DFT results

We ran rVV10 on a neutral missing selenium atom (site 5 of 7) in Pt3SSe7Sn in P3m1, trigonal (48-atom supercell) and found that its density of states within about 0.4 eV of the Fermi energy is 0.284 states/eV per atom.
We ran r²SCAN+SOC on Sb substituting for Ge (site 1 of 11) in SnGe11 in Pm (1 in 44) (remark: doubtful) and found that its density of states within about 0.4 eV of the Fermi energy is 0.105 states/eV per atom.
We ran HSE06 on Al3Zn4 in P6_3/m, hexagonal and found that its density of states within about 0.4 eV of the Fermi energy is 0.301 states/eV per atom.
When a neutral missing scandium atom in Al4ScY5 in P4/mmm, tetragonal (40-atom supercell) is calculated with HSE06, the density of states within about 0.4 eV of the Fermi energy is 0.496 states/eV per atom.
When a neutral missing tellurium atom in AuPd2Te6 in P-31m, trigonal (27-atom supercell) is calculated with r2SCAN (remark: doubtful: the cells may differ in a second way, such as a distortion that only some of them made, so their differences needn't come from the stated change), the density of states within about 0.4 eV of the Fermi energy is 0.431 states/eV per atom.
When chlorine substituting for nitrogen (site 2 of 3) in Hf3N7Zr4 in R3, rhombohedral (substituted fraction x = 1/14) is calculated with r²SCAN-L, the density of states within about 0.4 eV of the Fermi energy is 0.348 states/eV per atom.
We ran optB86b-vdW on Al2Ni2Sc in P4/nmm, tetragonal and found that its density of states within about 0.4 eV of the Fermi energy is 0.686 states/eV per atom.
We ran r²SCAN+rVV10 on sulfur substituting for carbon (next to 6 W) in C2N3Ti2W3 in P3m1, trigonal (substituted fraction x = 1/8) and found that its density of states within about 0.4 eV of the Fermi energy is 0.368 states/eV per atom, its spin polarisation of the electronic states near the Fermi level is -8.56 %, its total magnetic moment per cell is 4.936 μ_B and its highest spin magnetic moment among all atomic sites is 0.401 μ_B.
When La substituting for Sc (14-fold site) in Sc3CAs in Cmcm (5.56% La) is calculated with HSEsol, the density of states within about 0.4 eV of the Fermi energy is 0.528 states/eV per atom.
We ran r2SCAN on Ge5Pb2Si3 in Imm2, orthorhombic and found that its density of states within about 0.4 eV of the Fermi energy is 0.099 states/eV per atom and its enthalpy of mixing ΔH_mix from the Imm2 end members PbSi4 and PbGe4 is -4.552 meV atom⁻¹.
We ran r2SCAN on C substituting for N (site 2 of 2) in Ti4N3 in I4/mmm (16.7% C) and found that its density of states within about 0.4 eV of the Fermi energy is 0.546 states/eV per atom.
We ran PBEsol on a neutral platinum-on-cobalt antisite in CoPt2Zr in I4/mmm, tetragonal (36-atom supercell) and found that its density of states within about 0.4 eV of the Fermi energy is 0.729 states/eV per atom, its spin polarisation of the electronic states near the Fermi level is -49.76 %, its total magnetic moment per cell is 11.57 μ_B and its highest spin magnetic moment among all atomic sites is 1.430 μ_B.
When carbon substituting for oxygen (site 3 of 4) in Al3La4O10 in I4/mmm, tetragonal (10% C substitution) is calculated with HISS, the density of states within about 0.4 eV of the Fermi energy is 0.116 states/eV per atom.
When a neutral missing hafnium atom (site 2 of 4) in C6Hf4TaV in P1, triclinic (36-atom supercell) is calculated with HISS, the density of states within about 0.4 eV of the Fermi energy is 0.141 states/eV per atom.
We ran r2SCAN on CoPd2Sc4Zn in R-3m, rhombohedral and found that its density of states within about 0.4 eV of the Fermi energy is 0.604 states/eV per atom.
When copper substituting for cobalt (site 1 of 2) in Al2Co2IrRhTi2 in P-4m2, tetragonal (substituted fraction x = 1/8) is calculated with BEEF-vdW, the density of states within about 0.4 eV of the Fermi energy is 0.494 states/eV per atom, the spin polarisation of the electronic states near the Fermi level is 35.46 %, the total magnetic moment per cell is 5.988 μ_B and the highest spin magnetic moment among all atomic sites is 0.985 μ_B.